Calculated properties

Experimentally, HfO2 (phase not stated) has a formation enthalpy of -266 kcal/mol (298 K). r²SCAN predicts that hafnium oxide (space group Pmn21) has a formation energy of -3.89 eV/atom. SG4 gives Sc3AsS (space group P21/m) a formation energy of -1.37 eV/atom. r²SCAN predicts that NiCuCo3 (space group Cm) has a formation energy of 0.06 eV/atom. Experiment gives CoSe2 (Pa-3) a formation enthalpy of -92.5 kJ/mol (298.15 K, from cell measurements at 343 to 431 K, electrochemical cell). r²SCAN predicts that CoSe2 (space group P-3m1) (remark: doubtful: it includes the strain energy of another functional's geometry) has a formation energy of -0.30 eV/atom. r²SCAN predicts that SrAg4Ge2 (space group Cmmm) has a formation energy of -0.23 eV/atom. vdW-DF-C09 gives TiCa6O8 (space group Fm-3m) (remark: doubtful: it includes the strain energy of another functional's geometry) a formation energy of -3.46 eV/atom. PET-OMat-S+D3(BJ) (machine-learned potential) predicts that ordered Hg0.2Zn0.8Se0.4S0.4Te0.2 (space group Pm) has a formation energy of -0.54 eV/atom. LDA predicts that a 2D form of AsP3 (space group Cm) (1L) (remark: doubtful: it includes the strain energy of another functional's geometry) has a formation energy of 0.15 eV/atom. PBEsol predicts that C15 Co2Ti has a formation energy of -0.35 eV/atom. PBEsol predicts that Cu3AuAg2In4Sn2 (space group Fmm2) has a formation energy of -0.02 eV/atom. PBEsol predicts that Hg3Mg2CaO6 (space group C2/m) has a formation energy of -1.65 eV/atom. SevenNet-l3i5 (machine-learned potential) predicts that a sheet of Cr2Se2ClI (space group Pmm2) (1 layer) (remark: doubtful: it includes the strain energy of another functional's geometry) has a formation energy of -0.65 eV/atom. BEEF-vdW gives RhNaS2 (space group P-3m1) a formation energy of -0.81 eV/atom. WC gives Zn3CuSc3Si2 (space group P-62m) (remark: doubtful: it includes the strain energy of another functional's geometry) a formation energy of -0.63 eV/atom. PET-MAD-S 1.6 (machine-learned potential) predicts that Ir2Rh (space group I41/amd) has a formation energy of -0.01 eV/atom. LDA predicts that Zr6N6Te2S (space group P-31m) (remark: doubtful: it includes the strain energy of another functional's geometry) has a formation energy of -1.77 eV/atom. PBEsol predicts that RuKS3 (space group R-3m) has a formation energy of -0.62 eV/atom. PBEsol gives AlTa3Nb2 (space group R-3m) a formation energy of 0.07 eV/atom. HSE06 predicts that InAu2Hf2 (space group P42/mnm) (remark: doubtful: it includes the strain energy of another functional's geometry) has a formation energy of -0.50 eV/atom. HSE06 gives SnAu3Mg2Sr3 (space group Amm2) (remark: doubtful: it includes the strain energy of another functional's geometry) a formation energy of -0.62 eV/atom. r²SCAN predicts that GaY4LaSe4 (space group Cm) (remark: doubtful: it includes the strain energy of another functional's geometry) has a formation energy of -1.85 eV/atom. r2SCAN+SOC predicts that Ag4AuPd (space group C2/m) (remark: doubtful: it includes the strain energy of another functional's geometry) has a formation energy of -0.09 eV/atom. r²SCAN predicts that PdCo2Fe3 (space group P4/mmm) has a formation energy of -0.15 eV/atom. WC gives GaPt2Ti2Sb (space group I-42d) (remark: doubtful: it includes the strain energy of another functional's geometry) a formation energy of -0.79 eV/atom. PET-OMat-S (machine-learned potential) gives LaPd4AlIn (space group I-4m2) a formation energy of -0.76 eV/atom. SOGGA11 gives Ga6InCd2Zn3Sr3 (space group C2) (remark: doubtful: it includes the strain energy of another functional's geometry) a formation energy of -0.34 eV/atom. PBEsol gives NiCo7Ru4 (space group P3m1) a formation energy of 0.12 eV/atom. rev-vdW-DF2 gives Al2GaIn3Te6 (space group Cm) a formation energy of -0.32 eV/atom. PBEsol gives CsRbNa2Cd2O4 (space group C2) a formation energy of -1.20 eV/atom. rVV10 gives ordered TaWS3.5Se0.5 (space group Cm) a formation energy of -0.97 eV/atom. LDA gives PtCoGe4 (space group R-3m) (remark: doubtful: it includes the strain energy of another functional's geometry) a formation energy of -0.30 eV/atom. LDA gives NiTiGe2 (space group P4/nmm) (remark: doubtful: it includes the strain energy of another functional's geometry) a formation energy of -0.54 eV/atom.